Simulation summary

When Fe2Co in P-6m2, No. 187 is calculated with DFT-HSE06 (remark: doubtful: a missing or small moment may come from starting with too little spin, or none), the density of states within about 0.2 eV of the Fermi energy is 0.889 states/eV per atom.
We ran BEEF-vdW on Ru2Cu7Al3 in P3m1 and found that its stiffness matrix element C33 is 261.7 GPa, its stiffness matrix element C44 is 27.30 GPa and its VRH Poisson's ratio is 0.375.
When the point defect Ga_Ge (3-fold site) in La2Pt2Ge3 in P21/m, No. 11 (1/12 substitution) is calculated with DFT-r2SCAN, the density of states within about 0.4 eV of the Fermi energy is 0.412 states/eV per atom.
When a sheet of ordered W0.5Mo0.5S0.5Se1.5 in P21/m, No. 11 (thickness 1 layer) is calculated with HSE06@PBE, the calculated VBM–CBM gap is 2.07 eV.
We ran DFT-HSE06 on the (001) Sc5TiIn6 surface in Immm, No. 71 (slab thickness = 13.3 Å) and found that its calculated VBM–CBM gap is 0.00 eV.
When the point defect Pt_Li (next to 1 As, 3 Li and 2 Sb) in ordered CsLi2As0.5Sb0.5 in Pmm2, No. 25 (1/16 substitution) is calculated with DFT-PBEsol (remark: doubtful), the net spin magnetisation per cell is 0.500 μB and the largest on-site spin moment is 0.120 μB.
When the point defect Ag_Pt (next to 4 Mg and 8 Pt) in MgPt3 in Cmmm, No. 65 (dopant: Ag, 8.33%) is calculated with DFT (LDA), the density of states within about 0.4 eV of the Fermi energy is 0.590 states/eV per atom.
We ran DFT-PBEsol on Ta substituting for Zr in ZrTiVN3 in P3m1 (1 in 4) (remark: doubtful: the cells may differ in a second way, such as a distortion that only some of them made, so their differences needn't come from the stated change) and found that its density of states within about 0.4 eV of the Fermi energy is 0.479 states/eV per atom.
When the neutral point defect Cs_i in Cs2Hg3Se4 in C2/m, No. 12 (supercell of 36 atoms) is calculated with PBEsol+D3(BJ) (remark: doubtful: the moment doesn't fit the electron count, so bands are partly filled on this k-mesh), the net spin magnetisation per cell is 0.749 μB and the largest on-site spin moment is 0.126 μB.
We ran SevenNet-l3i5 (machine-learned potential) on the (100) gallium antimonide surface in I-4m2, No. 119 (slab thickness = 13.6 Å) and found that its surface energy σ is 0.28 J/m^2.
We ran AM05 on the point defect In_Al in TiAuAl in I4mm, No. 107 (1/9 substitution) (remark: doubtful: it includes the strain energy of another functional's geometry) and found that its energy of substitution is 0.78 eV.
When the point defect Ta_W (site 1 of 2) in W3O8 in P2/c, No. 13 (1/12 substitution) is calculated with vdW-DF-cx (remark: doubtful: it includes the strain energy of another functional's geometry), the energy of substitution is -2.85 eV.
We ran DFT (LDA) on the (001) TiTaGe surface in I4/mmm, No. 139 (slab thickness = 14.1 Å) and found that its electron work function is 3.90 eV.
When Au3Ag4 in Immm, No. 71 is calculated with DFT-r2SCAN, the volume per atom is 17.4 Å3/atom.
We ran r²SCAN+SOC on the (110) AgCu4 surface in P4/mmm, No. 123 (slab thickness = 7.6 Å) and found that its electron work function is 4.49 eV.
When a sheet of WSeTe in C2/m, No. 12 (thickness 1 layer) is calculated with r²SCAN+D3(BJ), the mean nearest-neighbour distance is 2.615 Å, the thickness t measured between outermost atomic centres is 3.738 Å, the lattice parameter a is 3.358 Å and the b lattice parameter is 6.221 Å.
When the point defect Mn_Al in scandium aluminate perovskite in Pnma, No. 62 (1/8 substitution) is calculated with RS-DDH, the calculated largest gap near EF is 3.955 eV, the calculated E_gap (HOMO-LUMO) is 3.955 eV, the net spin magnetisation per cell is 4 μB and the largest on-site spin moment is 3.425 μB.
When the neutral point defect Ge_i in Sr2IrPt3Ge4 in P-4m2, No. 115 (30-atom supercell, referenced to the pure elements) is calculated with optPBE-vdW (remark: doubtful: it includes the strain energy of another functional's geometry), the defect formation energy is 3.38 eV.
When the (100) Sn2HgBi2 surface in P-1, No. 2 (slab thickness = 8.8 Å) is calculated with DFT (LDA) (remark: doubtful), the density of states within about 0.2 eV of the Fermi energy is 0.460 states/eV per atom.
We ran DFT-HSE06 on the point defect Si_Cu in distrontium cuprate in Immm, No. 71 (1/5 substitution) and found that its density of states within about 0.4 eV of the Fermi energy is 0.071 states/eV per atom.
We ran HLE17 on the (010) surface of Be2CdSe3 in Fdd2 (11.6 Å film) and found that its calculated VBM–CBM gap is 3.15 eV.
When the (11-20) CaYCu2Ge2 surface in P-3m1, No. 164 (slab thickness = 4.2 Å) is calculated with DFT-r2SCAN, the surface energy σ is 1.30 J/m^2.
We ran DFT-PBEsol on the neutral point defect V_Ga in FeCo2Ga in P4/mmm, No. 123 (32-atom supercell, referenced to the pure elements) and found that its defect formation energy is 3.00 eV.
We ran DFT-PBEsol on SrMg2PtIn in I4mm, No. 107 and found that its K0 is 50 GPa.
When the (110) surface of NiSn6Bi in C2/m (10.3 Å film) is calculated with SG4, the electron work function is 4.07 eV.
When Ta2VO6 in P42/mnm is calculated with PBEsol+U (remark: not the ground state), the largest on-site spin moment is 2.544 μB.
We ran DFT-HSE06 on As substituting for W in wolframite-type MgWO4 in P2/c (1 in 8) and found that its calculated largest gap near EF is 2.949 eV, its calculated E_gap (HOMO-LUMO) is 1.345 eV, its net spin magnetisation per cell is 1 μB and its largest on-site spin moment is 0.423 μB. When undoped MgWO4 (wolframite, P2/c) is measured, the band gap is 4.06 eV (direct, optical absorption).
When a (110)-oriented surface of Z phase (NbCrN) (slab thickness = 6.4 Å) is calculated with PET-OMat-S (machine-learned potential), the surface energy σ is 1.64 J/m^2.
We ran DFT-r2SCAN on Th2NSbO in I-4m2, No. 119 (remark: doubtful) and found that its conduction-band effective mass is 0.25 m0.
When the point defect Rh_Co in inverse Heusler Fe2CoGe (1/8 substitution) is calculated with DFT-PBEsol, the density of states within about 0.4 eV of the Fermi energy is 0.632 states/eV per atom, the spin polarisation in the vicinity of the Fermi level is -5.56 %, the net spin magnetisation per cell is 40.23 μB and the largest on-site spin moment is 2.686 μB.
We ran DFT-r2SCAN on the neutral point defect Zn_Ga (4-fold site) in ZnGa5O8 in I-4m2, No. 119 (supercell of 28 atoms) and found that its density of states within about 0.4 eV of the Fermi energy is 0.042 states/eV per atom.
When the (11-20) VMo2CrN4 surface in P3m1, No. 156 (slab thickness = 4.2 Å) is calculated with PBEsol+DMFT, the maximum PM-phase persistent d-shell moment is 0.736 μB, the max. d-shell μ_inst is 2.074 μB and the mass enhancement factor is 1.440.